Computed values

HSE06 ΔSCF on r²SCAN+rVV10 geometries run on amorphous SiO2 with 4.1 Si-CH3 per nm², surface O atom (bonded to 2 Si; 1.6 Å below the surface's top heavy atom; one of 14 alike) (remark: its lab check passed, but had no case like this; one small patch, and a learned potential made the glass) finished: binding energy E_b of the oxygen 1s level with respect to the vacuum level on a scale anchored to one measured peak = 537.04 eV, ΔBE(O 1s) vs. the substrate peak = -0.24 eV
r²SCAN ΔSCF on r²SCAN+rVV10 geometries run on amorphous HfO2 with 6.7 OH per nm², surface O atom (bonded to H and Hf, and to Hf of the adsorbate; level with the adsorbate-free surface's top heavy atom; one of 2 alike) beside intact adsorbed HfCl4, coverage 0.84 per nm² (remark: its lab check passed, but had no case like this; one small patch, and a learned potential made the glass) finished: oxygen 1s ionisation energy referred to the adsorbate-free surface's vacuum level after calibration against a single measured line = 536.58 eV, ΔBE(O 1s) vs. the substrate peak = 2.24 eV, initial-state contribution to the O 1s core-level shift relative to the substrate peak = 1.07 eV, O 1s XPS shift due to final-state effects, measured from the substrate's own peak = 1.17 eV
HSE06 ΔSCF on r²SCAN+rVV10 geometries run on Al₂O₃(0001) (α phase, clean surface), surface O atom (bonded to 3 Al, and to Si of the adsorbate; 0.1 Å above the adsorbate-free surface's top heavy atom; one of 3 alike) beside reacted Si2Cl6 (split into Cl5Si2 (on Al and O) and Cl (on Al)), coverage 0.73 per nm² (remark: its lab check passed, but had no case like this; other products may be lower) finished: oxygen 1s ionisation energy referred to the adsorbate-free surface's vacuum level after calibration against a single measured line = 536.70 eV, ΔBE(O 1s) vs. the substrate peak = 1.46 eV